{"formula": "Hg3TiO2F6", "sg": "R-3m", "xc": "r2SCAN+rVV10", "VB1–VB2 splitting [eV]": 1.05}
{"formula": "Ca2Al2SiO7", "sg": "P-421m", "xc": "DFT (r2SCAN)", "VB1–VB2 splitting [eV]": 0.00}
{"formula": "AgCoO2", "sg": "P63/mmc", "xc": "r2SCAN+U", "VB1–VB2 splitting [eV]": 0.00}
{"formula": "UK2As2O9", "sg": "Pmmn", "xc": "DFT (r2SCAN)", "VB1–VB2 splitting [eV]": 0.00}
{"formula": "B2S3 (boron trisulfide)", "sg": "Cc", "xc": "DFT (r2SCAN)", "VB1–VB2 splitting [eV]": 0.56}
{"formula": "C17H16INO2", "sg": "P21", "xc": "r2SCAN+rVV10", "VB1–VB2 splitting [eV]": 0.02}
{"formula": "MgZnGeO4", "sg": "P4122", "xc": "DFT (r2SCAN)", "VB1–VB2 splitting [eV]": 0.00}
{"formula": "AgYBaTe2Se", "sg": "Cmcm", "xc": "r2SCAN+rVV10", "VB1–VB2 splitting [eV]": 0.03}
{"formula": "CaRbSbCl6", "sg": "P312", "xc": "r2SCAN+rVV10", "VB1–VB2 splitting [eV]": 1.24}
{"formula": "C11H9F2N5OS", "sg": "P-1", "xc": "r2SCAN+rVV10", "VB1–VB2 splitting [eV]": 0.00}
{"formula": "Bi3RbO4Cl2", "sg": "Amm2", "xc": "DFT (r2SCAN)", "VB1–VB2 splitting [eV]": 0.02}
{"formula": "C14H12N2O3", "sg": "P-1", "xc": "r2SCAN+rVV10", "VB1–VB2 splitting [eV]": 0.01}
{"formula": "Sn2Cs3Br5Cl2", "sg": "I4/mmm", "xc": "r2SCAN+rVV10", "VB1–VB2 splitting [eV]": 0.46}
{"formula": "Nd4GeO8", "sg": "Pnma", "xc": "DFT (r2SCAN)", "VB1–VB2 splitting [eV]": 0.00}
{"formula": "Ge2ON2", "sg": "Cc", "xc": "DFT (r2SCAN)", "VB1–VB2 splitting [eV]": 0.07}
{"formula": "K2NaScO3", "sg": "Cmme", "xc": "DFT (r2SCAN)", "VB1–VB2 splitting [eV]": 0.00}